DFT results

r²SCAN run on Ti4NiAu (P4/mmm) finished: average Bader volume of Ti = 13.3 Å3, average Bader volume of Ni = 18.0 Å3, average Bader volume of Au = 23.1 Å3
r²SCAN run on AsCaCo2Ge (I4mm, #107) finished: average Bader volume of Ca = 13.1 Å3, average Bader volume of Co = 13.7 Å3, average Bader volume of Ge = 19.3 Å3, average Bader volume of As = 21.1 Å3
r²SCAN run on Y16Mg3Ni4Al (R3m) finished: average Bader volume of Y = 23.1 Å3, average Bader volume of Mg = 27.4 Å3, average Bader volume of Ni = 32.5 Å3, average Bader volume of Al = 48.0 Å3
r²SCAN run on Co2SbY6 (Immm, #71) finished: average Bader volume of Y = 21.7 Å3, average Bader volume of Co = 28.5 Å3, average Bader volume of Sb = 44.1 Å3
r²SCAN run on Ca2CuPt3Si4 (P-4m2, #115) finished: average Bader volume of Ca = 12.8 Å3, average Bader volume of Pt = 25.8 Å3, average Bader volume of Cu = 14.6 Å3, average Bader volume of Si = 13.4 Å3
r²SCAN run on Co7Fe2Ni (C2/m, #12) finished: average Bader volume of Fe = 11.0 Å3, average Bader volume of Co = 11.0 Å3, average Bader volume of Ni = 10.8 Å3
r²SCAN run on BiCr2NaO8 (I-4m2, #119) finished: average Bader volume of Na = 8.0 Å3, average Bader volume of Bi = 16.1 Å3, average Bader volume of Cr = 7.1 Å3, average Bader volume of O = 15.9 Å3
r²SCAN run on Fe7Nb2Ta4 (R-3m, #166) finished: average Bader volume of Ta = 16.1 Å3, average Bader volume of Nb = 15.0 Å3, average Bader volume of Fe = 13.2 Å3
r²SCAN run on AsRh4Zn3 (P4/mmm, #123) finished: average Bader volume of Rh = 15.7 Å3, average Bader volume of Zn = 10.4 Å3, average Bader volume of As = 13.4 Å3
r²SCAN run on Ni4RhPt4 (I4/mmm) finished: average Bader volume of Ni = 10.2 Å3, average Bader volume of Rh = 13.9 Å3, average Bader volume of Pt = 16.2 Å3
r²SCAN run on CaLaIr4Ga4 (P4/mmm) finished: average Bader volume of Ca = 13.5 Å3, average Bader volume of La = 20.6 Å3, average Bader volume of Ir = 22.7 Å3, average Bader volume of Ga = 15.0 Å3
r2SCAN+rVV10 run on Cu2K3P2Rb (Pm, #6) finished: average Bader volume of Rb = 27.3 Å3, average Bader volume of K = 22.0 Å3, average Bader volume of Cu = 22.5 Å3, average Bader volume of P = 35.6 Å3
r²SCAN run on FePt2Rh (Cmmm, #65) finished: average Bader volume of Fe = 10.0 Å3, average Bader volume of Rh = 13.8 Å3, average Bader volume of Pt = 16.7 Å3
r²SCAN run on NbRuTi4 (C2/m, #12) finished: average Bader volume of Ti = 12.5 Å3, average Bader volume of Nb = 22.0 Å3, average Bader volume of Ru = 25.7 Å3
r²SCAN run on Cu2MnPd (P4/mmm, #123) finished: average Bader volume of Mn = 11.1 Å3, average Bader volume of Pd = 16.9 Å3, average Bader volume of Cu = 12.4 Å3
r2SCAN+rVV10 run on Ba2GeTe5 (Pnma, #62) finished: average Bader volume of Ba = 28.1 Å3, average Bader volume of Ge = 20.6 Å3, average Bader volume of Te = 41.4 Å3